DFT results

| crystal | symmetry | method | result |
|---|---|---|---|
| CoEuLaH<sub>6</sub> | No. 216 | r2SCAN meta-GGA | average volume of lanthanum atoms by Bader partitioning 20.9 Å³; average volume of europium atoms by Bader partitioning 18.7 Å³; average volume of cobalt atoms by Bader partitioning 11.0 Å³; average volume of hydrogen atoms by Bader partitioning 7.7 Å³ |
| CaY3Zn2 | P4/mmm | r2SCAN meta-GGA | average volume of calcium atoms by Bader partitioning 20.1 Å³; average volume of yttrium atoms by Bader partitioning 27.8 Å³; average volume of zinc atoms by Bader partitioning 30.7 Å³ |
| Ti6IrSe2 | P-62m | r2SCAN meta-GGA | average volume of titanium atoms by Bader partitioning 12.0 Å³; average volume of iridium atoms by Bader partitioning 27.0 Å³; average volume of selenium atoms by Bader partitioning 23.2 Å³ |
| In<sub>2</sub>Ge<sub>3</sub>Br<sub>8</sub> | No. 12 | r2SCAN+rVV10 | average volume of indium atoms by Bader partitioning 32.2 Å³; average volume of germanium atoms by Bader partitioning 17.9 Å³; average volume of bromine atoms by Bader partitioning 37.1 Å³ |
| ZrTiGa2 | P4/mmm | r2SCAN meta-GGA | average volume of zirconium atoms by Bader partitioning 15.9 Å³; average volume of titanium atoms by Bader partitioning 12.6 Å³; average volume of gallium atoms by Bader partitioning 20.2 Å³ |
| CaAl4Si2O10(OH)2 | Cc | r2SCAN meta-GGA | average volume of calcium atoms by Bader partitioning 12.4 Å³; average volume of aluminum atoms by Bader partitioning 3.3 Å³; average volume of hydrogen atoms by Bader partitioning 2.3 Å³; average volume of silicon atoms by Bader partitioning 2.8 Å³; average volume of oxygen atoms by Bader partitioning 14.9 Å³ |
| Y6CoCl10 | P-1 | r2SCAN+rVV10 | average volume of yttrium atoms by Bader partitioning 15.8 Å³; average volume of cobalt atoms by Bader partitioning 29.9 Å³; average volume of chlorine atoms by Bader partitioning 32.4 Å³ |
| BiPd<sub>3</sub>P | No. 74 | r2SCAN meta-GGA | average volume of palladium atoms by Bader partitioning 18.2 Å³; average volume of bismuth atoms by Bader partitioning 24.4 Å³; average volume of phosphorus atoms by Bader partitioning 14.4 Å³ |
| BaRhAs2 | Cmcm | r2SCAN meta-GGA | average volume of barium atoms by Bader partitioning 25.1 Å³; average volume of rhodium atoms by Bader partitioning 19.2 Å³; average volume of arsenic atoms by Bader partitioning 23.6 Å³ |
| ScTi2GaN | P4/mmm | r2SCAN meta-GGA | average volume of scandium atoms by Bader partitioning 10.6 Å³; average volume of titanium atoms by Bader partitioning 11.9 Å³; average volume of gallium atoms by Bader partitioning 26.7 Å³; average volume of nitrogen atoms by Bader partitioning 12.3 Å³ |
| PaTl<sub>5</sub>Se<sub>5</sub> | No. 12 | r2SCAN+rVV10 | average volume of thallium atoms by Bader partitioning 33.7 Å³; average volume of protactinium atoms by Bader partitioning 20.7 Å³; average volume of selenium atoms by Bader partitioning 32.4 Å³ |
| Tl3SeAt | R-3m | r2SCAN+rVV10 | average volume of thallium atoms by Bader partitioning 30.7 Å³; average volume of selenium atoms by Bader partitioning 33.9 Å³; average volume of astatine atoms by Bader partitioning 51.9 Å³ |
| Ca2Au | C2/m | r2SCAN meta-GGA | average volume of calcium atoms by Bader partitioning 22.1 Å³; average volume of gold atoms by Bader partitioning 48.5 Å³ |
| Ba8Ni2Cu | C2/m | r2SCAN meta-GGA | average volume of barium atoms by Bader partitioning 49.6 Å³; average volume of nickel atoms by Bader partitioning 40.5 Å³; average volume of copper atoms by Bader partitioning 48.6 Å³ |
| Ga<sub>2</sub>Zn<sub>3</sub>Sr<sub>3</sub> | No. 63 | r2SCAN meta-GGA | average volume of strontium atoms by Bader partitioning 21.3 Å³; average volume of zinc atoms by Bader partitioning 27.6 Å³; average volume of gallium atoms by Bader partitioning 28.2 Å³ |
| RbAgThCl6 | P-31c | r2SCAN+rVV10 | average volume of rubidium atoms by Bader partitioning 28.7 Å³; average volume of silver atoms by Bader partitioning 19.4 Å³; average volume of thorium atoms by Bader partitioning 20.1 Å³; average volume of chlorine atoms by Bader partitioning 34.6 Å³ |
| magnesium germanide (Mg<sub>2</sub>Ge) | No. 62 | r2SCAN meta-GGA | average volume of magnesium atoms by Bader partitioning 7.1 Å³; average volume of germanium atoms by Bader partitioning 45.6 Å³ |
| Sr<sub>3</sub>BaTe<sub>4</sub> | No. 221 | r2SCAN+rVV10 | average volume of barium atoms by Bader partitioning 27.6 Å³; average volume of strontium atoms by Bader partitioning 21.3 Å³; average volume of tellurium atoms by Bader partitioning 54.5 Å³ |
| Ca2NbPt4Ge3 | P-4m2 | r2SCAN meta-GGA | average volume of calcium atoms by Bader partitioning 13.2 Å³; average volume of niobium atoms by Bader partitioning 15.2 Å³; average volume of platinum atoms by Bader partitioning 24.1 Å³; average volume of germanium atoms by Bader partitioning 16.7 Å³ |
| MoRh7 | Fm-3m | r2SCAN meta-GGA | average volume of molybdenum atoms by Bader partitioning 12.7 Å³; average volume of rhodium atoms by Bader partitioning 14.1 Å³ |
| La9Mg5Ni4 | P4/mmm | r2SCAN meta-GGA | average volume of lanthanum atoms by Bader partitioning 28.3 Å³; average volume of magnesium atoms by Bader partitioning 27.1 Å³; average volume of nickel atoms by Bader partitioning 26.9 Å³ |
| Rb2SrThS4 | P2/m | r2SCAN+rVV10 | average volume of rubidium atoms by Bader partitioning 28.6 Å³; average volume of strontium atoms by Bader partitioning 18.9 Å³; average volume of thorium atoms by Bader partitioning 21.4 Å³; average volume of sulfur atoms by Bader partitioning 35.8 Å³ |
| Ga<sub>4</sub>IrY | No. 51 | r2SCAN meta-GGA | average volume of yttrium atoms by Bader partitioning 16.1 Å³; average volume of iridium atoms by Bader partitioning 22.4 Å³; average volume of gallium atoms by Bader partitioning 17.2 Å³ |
| AlGaCuNi | No. 216 | r2SCAN meta-GGA | average volume of nickel atoms by Bader partitioning 15.5 Å³; average volume of copper atoms by Bader partitioning 14.0 Å³; average volume of gallium atoms by Bader partitioning 13.1 Å³; average volume of aluminum atoms by Bader partitioning 6.7 Å³ |